compound	system	method	remark	result
dissociation of adsorbed CH2CHCHCH2 into adsorbed CH2CHCCH2 and H on O-precovered Rh(211) (5.6 O atoms per nm²)	slab cell with a surface area of 1.07 nm²	r²SCAN+rVV10//rev-vdW-DF2	the same calculation in rev-vdW-DF2 missed its lab check on clean surfaces' barriers; the layer rearranges into a higher form than its reference, and a lower one may exist; the search may have missed a lower arrangement of the layer; the slab's lower magnetic state isn't used	activation energy (Ea) relative to the adsorbed reactant state 1.17 eV; reverse activation energy relative to the separately adsorbed products 0.63 eV; change in apparent activation energy relative to the clean surface, both measured from the gas phase 0.84 eV
the reaction Cu(iPr-amd)* → Cu* + iPr-amd* on Al-terminated θ-CuAl2(001) precovered with 2.7 CH3CH(CH2)CH3 per nm²	1.83 nm² cell, iPr-amd: N,N'-diisopropylacetamidinate	optB88-vdW//rev-vdW-DF2	the same calculation in rev-vdW-DF2 missed its lab check on clean surfaces' barriers; the surface itself rearranges; the layer rearranges into a lower form than its reference; counts from the reactant's rearranged layer; the search may have missed a lower arrangement of the layer	activation energy (Ea) relative to the adsorbed reactant state 0.72 eV
AlH3(N(CH3)3)* dissociation to AlH3* and N(CH3)3* on a ruthenium (0001) surface precovered with 9.8 O nm⁻²	slab cell with a surface area of 1.02 nm²	r²SCAN+rVV10//rev-vdW-DF2	the same calculation in rev-vdW-DF2 missed its lab check on clean surfaces' barriers; it may split as it lands; the barrier may be too high, as the path starts above the reactants' lowest state	activation energy (Ea) relative to the adsorbed reactant state 1.78 eV
scission of surface-bound SiF3N(CH3)2 into surface-bound N(CH3)2 and SiF3 on the Co/Si termination of CoSi2(110)	-	r²SCAN+rVV10//rev-vdW-DF2	the same calculation in rev-vdW-DF2 missed its lab check; a lower path, on which other bonds change too, may exist	activation energy (Ea) relative to the adsorbed reactant state 0.68 eV; saddle-point energy with respect to the gaseous reactant -0.06 eV
bond-breaking step CH3CH2I* → CH2CH2I* + hydrogen adatom on molybdenum (110) with a preadsorbed CO density of 10.7 nm⁻²	slab cell with a surface area of 1.12 nm²	optB88-vdW//rev-vdW-DF2	the same calculation in rev-vdW-DF2 missed its lab check on clean surfaces' barriers; the barrier may be too high, as the path starts above the reactants' lowest state; further bonds break past the saddle	activation energy (Ea) relative to the adsorbed reactant state 1.22 eV; reverse activation energy relative to the separately adsorbed products 0.17 eV; saddle-point energy with respect to the gaseous reactant 0.87 eV
reaction Ir(CH2CHCHCH2)(Cp)* → Ir(Cp)* + CH2CHCHCH2* on Ir(211) precovered with 7.7 CO per nm²	slab cell with a surface area of 1.82 nm²	r²SCAN+rVV10//rev-vdW-DF2	the same calculation in rev-vdW-DF2 missed its lab check on clean surfaces' barriers; the saddle has no imaginary mode on a rigid slab	activation energy (Ea) relative to the adsorbed reactant state 0.26 eV; saddle-point energy with respect to the gaseous reactant -3.19 eV; change in apparent activation energy relative to the clean surface, both measured from the gas phase 1.75 eV
the reaction Ni(CH2CHCH2)(Cp)* → Ni(CH2CHCH2)* + (Cp)* on Ni/Si-terminated NiSi(111) precovered with 4.3 I per nm²	1.16 nm² cell	RPBE//rev-vdW-DF2	the layer rearranges into a higher form than its reference, and a lower one may exist; DFT didn't follow the whole path; the reactant is unbound in this method, so this means little	activation energy (Ea) relative to the adsorbed reactant state 1.05 eV
reaction Al(acac)I* → Al(acac)* + I* on Al/Cu-terminated η2-CuAl(001) (axes b < c < a)	acac: acetylacetonate	rev-vdW-DF2	this method missed its lab check	activation energy (Ea) relative to the adsorbed reactant state 0.41 eV
scission of surface-bound CH3NH2 into surface-bound CH3 and NH2 on the Al/Ru termination of RuAl(110)	-	optB88-vdW//rev-vdW-DF2	the same calculation in rev-vdW-DF2 missed its lab check	activation energy (Ea) relative to the adsorbed reactant state 2.11 eV; saddle-point energy with respect to the gaseous reactant 0.87 eV
SiCl4* → SiCl3* + Cl* on the Si-terminated tetragonal MoSi2(112) surface with 1.8 C6H6/nm² preadsorbed	slab cell with a surface area of 1.65 nm²	r²SCAN+rVV10//rev-vdW-DF2	the same calculation in rev-vdW-DF2 missed its lab check on clean surfaces' barriers	activation energy (Ea) relative to the adsorbed reactant state 0.81 eV; saddle-point energy with respect to the gaseous reactant 0.26 eV
reaction HfH(NH2)CpCl* → HfH(NH2)Cl* + (Cp)* on Hf/N-terminated HfN(100)	-	RPBE//rev-vdW-DF2	-	activation energy (Ea) relative to the adsorbed reactant state 1.85 eV
*CH3N(CH2)CH2CH2N → *CH2N(CH2)CH2CH2N + *H on Ni2Al3(10-11) (Al-terminated)	-	optB88-vdW//rev-vdW-DF2	the same calculation in rev-vdW-DF2 missed its lab check	activation energy (Ea) relative to the adsorbed reactant state 1.70 eV
surface reaction SiH2I2* → SiH2I* + I* on the silicon-terminated (111) face of C54-phase TiSi2 at an initial N(CH3)2 coverage of 3.7 per nm²	slab cell with a surface area of 1.36 nm²	rev-vdW-DF2	this method missed its lab check on clean surfaces' barriers; it may split as it lands; the layer rearranges into a higher form than its reference, and a lower one may exist	activation energy (Ea) relative to the adsorbed reactant state 0.63 eV
bond scission in Al(CH3)3* to give Al(CH3)2* and CH3* on Al-terminated Al3Ti(110) with a pre-existing I adlayer of 6.4 atoms per nm²	slab cell with a surface area of 1.4 nm²	r²SCAN+rVV10//rev-vdW-DF2	the same calculation in rev-vdW-DF2 missed its lab check on clean surfaces' barriers; the layer has a lower arrangement that the search missed; the layer rearranges into a higher form than its reference, and a lower one may exist	activation energy (Ea) relative to the adsorbed reactant state 1.10 eV; saddle-point energy with respect to the gaseous reactant 0.53 eV
loss of one O atom from adsorbed CH3NC(CH3)NCH2O to the Cu(111) surface, leaving CH3NC(CH3)NCH2* and O*	-	optB88-vdW//rev-vdW-DF2	the same calculation in rev-vdW-DF2 missed its lab check	activation energy (Ea) relative to the adsorbed reactant state 0.94 eV
the reaction SiBrI3* → SiI3* + Br* on Si-terminated Mo5Si3(110)	-	rev-vdW-DF2	this method missed its lab check	activation energy (Ea) relative to the adsorbed reactant state 0.39 eV; saddle-point energy with respect to the gaseous reactant -2.21 eV
elementary step SiHI* → SiI* + H* at the Si/Ti-terminated (0001) surface of Ti5Si3	-	rev-vdW-DF2	this method missed its lab check; the program warned about an electronic state	activation energy (Ea) relative to the adsorbed reactant state 0.88 eV